ωB97M-V//r2SCAN+rVV10 gives the reaction MoO2Cl2 → MoO2Cl* + Cl* (with one of the surface's O pulled off it and onto the Mo in the product's settled form) on amorphous HfO2 with 6.7 F per nm² (1.19 nm² cell) (remark: not checked against measurements; one patch of a glass that a learned potential made; the slab has a lower form) an E(adsorbed products) − E(separated reactants), with the surface annealed of -2.03 eV.